MACE-MPA-0 (machine-learned potential) run on InGa5TeSeS4 (space group Cm) (remark: doubtful: it includes the strain energy of another functional's geometry) finished: energy of mixing from InGa5TeSe5 and InGa5TeS5 in the Cm structure = 0.420 meV/atom
LDA run on TiVO4 (space group I41md), (110) surface, 11.4 Å film finished: net moment = 0.17 μB/atom
AM05 run on Hg7STe6 (space group I-4m2), antimony-for-mercury substitution (site 4 of 4), substituted fraction x = 1/14 (remark: doubtful: it includes the strain energy of another functional's geometry) finished: substitution energy = 1.44 eV
HSE06 run on ZnSn2Bi (space group R3m), (11-20) slab, t_film = 8.7 Å finished: computed band gap = 0.00 eV
HISS run on Mo4S5Se2Te (space group Pm), sheet, 3 layers (remark: doubtful) finished: ionization energy = 4.64 eV
PBEsol run on Sr2SiO4 (space group Fddd) finished: mean electron mass = 0.42 m_e
r2SCAN run on InAlTe3 (space group P21/c), (010) surface, 12.2 Å film finished: mean distance to the nearest neighbour = 2.637 Å, distance between the film's outermost nuclei = 11.52 Å, shortest distance between two atoms = 2.519 Å
MACE-MPA-0 (machine-learned potential) run on Cs3PtO4 (space group I4/mmm) finished: shear modulus (Hill average) = 11.90 GPa, Young's modulus (Hill average) = 31.87 GPa, elastic constant C11 = 65.21 GPa, elastic constant C12 = 34.25 GPa, elastic constant C13 = 17.45 GPa, elastic constant C33 = 42.37 GPa
r2SCAN run on Mn3Co2Te6 (space group R-3) finished: density of states within about 0.4 eV of the Fermi level = 0.368 states/eV per atom, spin polarisation near the Fermi level = 66.78 %, largest spin moment on one atom = 4.273 μB
r2SCAN run on Ti3Pd5 (space group P4/mmm), hafnium-for-palladium substitution (next to 9 Pd and 5 Ti), substituted fraction x = 1/20 finished: lattice constant a = 3.277 Å, lattice constant c = 11.63 Å, mean distance from the doped site to its 14 nearest neighbours = 2.976 Å, change in volume per atom = 1.674 %
HSEsol+SOC run on SrB2C2 (space group P4/mbm), (100) slab, t_film = 10.8 Å finished: computed smallest direct gap = 1.605 eV
PBEsol run on Sr5Bi3O (space group Fmmm), neutral antisite strontium on the bismuth sublattice (site 1 of 3), relative to the pure elements, supercell of 36 atoms finished: defect formation energy = 3.48 eV
HSE06 run on B2PSb (space group R3m) finished: computed band gap = 0.96 eV
SevenNet-l3i5 (machine-learned potential) run on MnIr2Al3 (space group P4/mmm) finished: shear modulus (Hill average) = 42.79 GPa, Young's modulus (Hill average) = 115.8 GPa, elastic constant C11 = 187.4 GPa, elastic constant C12 = 172.9 GPa, elastic constant C13 = 112.7 GPa, elastic constant C33 = 119.7 GPa
PBEsol run on CsGeBiBr6 (space group P312) finished: computed smallest direct gap = 2.682 eV
PBEsol run on WMo2O6 (space group P42/mnm), (001) slab, t_film = 12.1 Å finished: surface energy = 1.51 J/m2